Simulation summary

monoclinic hafnium oxide, substitutional Si impurity at the Hf site adjacent to an O self-interstitial, charge -1, spin 1/2, about C1 symmetry, nucleus: Hf with 7 O at 2.04 to 2.27 Å, 2.14 Å from the atom with the most spin | HSE06 (remark: this charge is never the stable one; the isotropic part lacks core polarization) | isotropic ¹⁷⁷Hf hyperfine coupling a -9.06 MHz | axial ¹⁷⁷Hf hyperfine coupling b (A∥ = a + 2b) -0.55 MHz